Computed values

GeBi2Sb2Te7 [P-3m1], neutral Sb-on-Bi antisite, 36-atom cell, from the pure elements; GGA-PBEsol (remark: doubtful: it includes the strain energy of another functional's geometry); formation energy 0.28 eV
ordered W0.5Mo0.5Si2 [C2/m], Fe_Mo defect, doped with 25% iron; GGA-PBEsol; density of states within about 0.4 eV of the Fermi level 0.172 states/eV per atom; spin polarisation near the Fermi level 4.91 %; net spin moment of the cell 1.218 μB; largest spin moment on one atom 1.137 μB
CaZrO3 [P3m1], under +2% of biaxial strain in the (0001) plane (on the ordered crystal's own axes); GGA-PBEsol; calculated widest gap near the Fermi level 3.558 eV; calculated gap between filled and empty levels 3.558 eV
CsCd4P3 [R-3m]; r²SCAN; lattice constant a 4.384 Å; lattice constant c 37.95 Å; density 5.327 g/cm³; mean distance to the nearest neighbour 2.734 Å; shortest distance between two atoms 2.574 Å
NbWS2Te2 [P-6m2], neutral W_Te defect, 24 atoms per supercell; rev-vdW-DF2; mean outward shift of the defect site's first shell of neighbours -0.053 Å; largest shift of a host atom 0.070 Å
Ti3AgS3 [P63/mmc], (0001)-oriented surface, thickness t = 8.9 Å; GGA-PBEsol (remark: doubtful: it includes the strain energy of another functional's geometry); surface energy 0.87 J/m2
LiAg3O2 [Ibam], neutral Li_Ag defect (8-fold site), 24 atoms per supercell; WC; calculated widest gap near the Fermi level 0.756 eV; calculated gap between filled and empty levels 0.756 eV
Cd3SeTe2 [C2], neutral V_Se defect, 24 atoms per supercell; GGA-PBEsol; mean outward shift of the defect site's first shell of neighbours 0.049 Å; largest shift of a host atom 1.208 Å
RuFe2Ni [P4/mmm]; PET-OMat-S (machine-learned potential); lowest optical phonon at the zone centre (negative if imaginary) 153.4 cm⁻¹
vanadium aluminium carbide MAX phase [P63/mmc], Si_Al defect, 1-in-8 replacement; GGA-PBEsol; density of states within about 0.4 eV of the Fermi level 0.547 states/eV per atom
Zr2Ti3N5 [R-3m], Bi substituting for Zr, 1 in 8; PET-MAD-S 1.6 (machine-learned potential); substitution energy 7.67 eV
HfZr2TiN4 [P2/m], under +1.2% of biaxial strain in the (001) plane ({0001} on the underlying hexagonal axes); GGA-PBEsol; lattice constant a 5.436 Å; lattice constant b 3.195 Å; lattice constant c 5.515 Å
copper diselenide [Pnnm], (100)-oriented surface, thickness t = 12.7 Å; GGA-PBEsol (remark: doubtful: it includes the strain energy of another functional's geometry); surface energy 0.55 J/m2
Ag4Te3 [R-3m]; PBE+D3(BJ); density of states within about 0.2 eV of the Fermi level 0.551 states/eV per atom
ZrSn2S6, neutral V_Sn defect in a sheet, 27 atoms per supercell; GGA-PBEsol (remark: doubtful); electron affinity 5.30 eV
rock-salt lead monoselenide, (001)-oriented surface, thickness t = 12.4 Å; optB88-vdW; ionization potential 4.73 eV
KFeTe2 [C2/c], Cd_Fe defect, doped at 1 in 8, biaxially strained by +3% in the (010) plane; GGA-PBE; lattice constant a 8.035 Å; lattice constant b 12.43 Å; lattice constant c 6.110 Å; mean distance from the doped site to its 4 nearest neighbours 2.830 Å; change in volume per atom -0.141 %
TaNi3 [Pmmn], (100)-oriented surface, thickness t = 8.5 Å; r²SCAN; density of states within about 0.2 eV of the Fermi level 0.679 states/eV per atom
ordered Ba0.5Sr0.5Ti0.5Zr0.5O3 [F-43m], Ta_Ti defect, 1-in-4 replacement; GGA-PBE; calculated widest gap near the Fermi level 2.568 eV; calculated gap between filled and empty levels 0.000 eV
HfSTe [P3m1], ultrathin sheet, 2-layer-thick film; PBE+D3(BJ); cleavage energy 0.45 J/m2
hafnium trialuminide [C2/m], Mo_Hf defect, 1-in-8 replacement; PET-OMAD-S (machine-learned potential); substitution energy 1.13 eV
perovskite YTiO3 [Pnma], (001) surface, 10.4 Å film; MACE-MPA-0 (machine-learned potential); surface energy 0.99 J/m2
ordered In0.5Ga0.5Se0.5Te0.5 [C2]; GGA-PBEsol (remark: doubtful: it includes the strain energy of another functional's geometry); formation energy -0.28 eV/atom
indium(II) telluride, Hg_In defect in a sheet, 1-in-18 replacement; GGA-PBEsol (remark: doubtful); net spin moment of the cell 0.500 μB; largest spin moment on one atom 0.028 μB
EuGe2-type barium silicide, (11-20)-oriented surface, thickness t = 10.2 Å; RPBE; work function 2.93 eV
ordered Hf0.5Zr0.5W2 [F-43m]; r²SCAN; density of states within about 0.4 eV of the Fermi level 0.437 states/eV per atom
Sn2GeSi5 [R3m]; GGA-PBE; lattice constant a 4.095 Å; lattice constant c 40.33 Å
aluminium antimonide [F-43m], (110)-oriented surface, thickness t = 8.8 Å; LDA; calculated smallest direct gap 1.248 eV [measured: bulk AlSb (F-43m): smallest direct gap 2.2 eV]
Zr2HfSnTe8 [P2/m], sheet, 1 layer; PBE+D3(BJ); mean distance to the nearest neighbour 2.887 Å; height between the outermost atoms 3.601 Å; lattice constant a 6.899 Å; lattice constant b 7.975 Å
ordered Sn0.5Si0.5O2 [I-4], (100)-oriented surface, thickness t = 7.9 Å; LDA; electron affinity 5.99 eV
SrBiSbO6 [P312]; HSE06@PBE; calculated band gap 3.32 eV
MoGe [P213], (001)-oriented surface, thickness t = 4.9 Å; GGA-PBEsol; density of states within about 0.2 eV of the Fermi level 0.511 states/eV per atom